DFT results

When InGaS3 (space group R32) is calculated with SevenNet-l3i5 (machine-learned potential), the shear modulus (Hill average) is 18.11 GPa, the Young's modulus (Hill average) is 50.39 GPa, the elastic constant C11 is 120.1 GPa, the elastic constant C12 is 77.09 GPa, the elastic constant C13 is 46.86 GPa and the elastic constant C33 is 115.6 GPa.
We ran EAM (force field) on cubic Ag (space group Fm-3m) and found that its shear modulus (Hill average) is 29.67 GPa, its Young's modulus (Hill average) is 81.30 GPa, its elastic constant C11 is 124.3 GPa, its elastic constant C12 is 94.06 GPa, its elastic constant C44 is 46.47 GPa and its Poisson's ratio (Hill average) is 0.370. Experiment gives it a shear modulus of 27 GPa, a Young's modulus of 76 GPa (fcc, 293 K), a C11 of 122 GPa (cubic, single crystal, 298 K, adiabatic), a C12 of 93.7 GPa (single crystal, 300 K, adiabatic), a C44 of 44.8 GPa (single crystal, 293 K, ultrasonic) and a Poisson's ratio of 0.36 (polycrystal, 298 K).
We ran MACE-MPA-0+D3(BJ) (machine-learned potential) on triclinic ordered Hf0.75Zr0.25O2 (space group P1) and found that its shear modulus (Hill average) is 106.3 GPa, its Young's modulus (Hill average) is 273.8 GPa, its highest zone-centre vibration of the computed cell is 706.3 cm⁻¹, its energy of mixing from ZrO2 and HfO2 in the Pca21 structure is 1.898 meV/atom, its Poisson's ratio (Hill average) is 0.288 and its longitudinal speed of sound in a polycrystal is 6.189 km/s.
When monoclinic AlGaIn3N8Sc2Y (space group Cm) is calculated with PET-OMAD-S (machine-learned potential), the shear modulus (Hill average) is 101.3 GPa, the Young's modulus (Hill average) is 256.7 GPa, the highest zone-centre vibration of the computed cell is 651.0 cm⁻¹, the Poisson's ratio (Hill average) is 0.267, the longitudinal speed of sound in a polycrystal is 6.953 km/s and the transverse speed of sound in a polycrystal is 3.919 km/s.
We ran PBE+D3(BJ) on SeS2 (space group C2) and found that its shear modulus (Hill average) is 11.53 GPa, its Young's modulus (Hill average) is 28.64 GPa and its Poisson's ratio (Hill average) is 0.241.
We ran r2SCAN on rhombohedral CdK4P2 (space group R-3m) and found that its shear modulus (Hill average) is 8.68 GPa, its Young's modulus (Hill average) is 22.39 GPa, its elastic constant C11 is 31.52 GPa, its elastic constant C12 is 10.71 GPa, its elastic constant C13 is 8.19 GPa and its elastic constant C33 is 43.29 GPa.
When tetragonal Ga2PdPt5 (space group I4/mmm) is calculated with MACE-MPA-0 (machine-learned potential), the shear modulus (Hill average) is 61.76 GPa, the Young's modulus (Hill average) is 167.7 GPa, the highest zone-centre vibration of the computed cell is 212.2 cm⁻¹, the Poisson's ratio (Hill average) is 0.358, the longitudinal speed of sound in a polycrystal is 4.107 km/s and the transverse speed of sound in a polycrystal is 1.931 km/s.
When hexagonal N6Nb4TaV (space group P-62m) is calculated with PET-MAD-S 1.6 (machine-learned potential), the shear modulus (Hill average) is 204.9 GPa, the Young's modulus (Hill average) is 490.4 GPa, the elastic constant C11 is 515.0 GPa, the elastic constant C12 is 138.0 GPa, the elastic constant C13 is 114.7 GPa and the elastic constant C33 is 670.0 GPa.